Computed values

At the GGA-PBEsol level, trigonal TiPt4Te6Se4 in #156 (+1.2% (0001) biaxial strain) (remark: doubtful) shows a near-Fermi-level density of states (DOS, window half-width ≈ 0.4 eV) of 0.385 states/eV per atom.
At the GGA-PBE level, orthorhombic niobium molybdenum vanadium oxide NbMoV2O8 in #47 shows a volume of 11.0 Å^3/atom.
At the HSE06@PBE level, tetragonal GeSi3O8 in #81 (uniaxial strain ∥ [100]: +1%) shows a calculated lowest direct bandgap of 7.084 eV.
At the LDA level, trigonal AlBNAs in #156 shows a near-Fermi-level density of states (DOS, window half-width ≈ 0.2 eV) of 0.131 states/eV per atom.
According to PET-OMat-S (machine-learned potential), W2Co2CuAl3 in Pmmm (remark: doubtful: it relaxed to a cell whose proportions differ from the given one's by over 8%) has a bulk elastic modulus of 176 GPa.
At the revPBE+D3 level, tetragonal indium gallium antimonide In2GaSb3 in #119 shows a bulk elastic modulus of 45 GPa.
According to GGA-PBEsol, cubic CsSnCl3 in #221 has an elastic stiffness coefficient c44 of 5.67 GPa, a VRH Poisson's ratio of 0.317, a v_L (polycrystal) of 3.371 km/s, a transverse acoustic velocity v_T in polycrystalline form of 1.746 km/s and a θ_D from elastic constants of 181.1 K.
At the GGA-PBE level, monoclinic manganese aluminum germanide Mn2Al8Ge in #14 shows a volume of 16.0 Å^3/atom.
According to GGA-PBEsol, tetragonal tantalum vanadium selenide TaVSe5 in #107 (P = 2 GPa) has a length of lattice vector a of 6.553 Å, a unit cell dimension c of 11.27 Å, a volumetric mass density of 4.301 g/cm^3, a mean nearest-neighbour (NN) spacing of 2.300 Å, a shortest Ta nearest-neighbour distance of 2.330 Å and a d_max from Ta to its first coordination shell of 2.431 Å.
According to SevenNet-l3i5+D3(BJ) (machine-learned potential), trigonal Pb2BrI3 in #156 has a ΔE_f of -0.97 eV atom⁻¹.
At the TPSS level, rhombohedral titanium vanadium nitride Ti3V2N5 in #166 (P = 5 GPa) (remark: doubtful) shows a near-Fermi-level density of states (DOS, window half-width ≈ 0.2 eV) of 0.490 states/eV per atom.
At the GGA-PBEsol level, ScBa2TaO6 in P4/mmm (P4/mmm order with 67% unlike pairs) shows a ΔE_f of -3.31 eV atom⁻¹.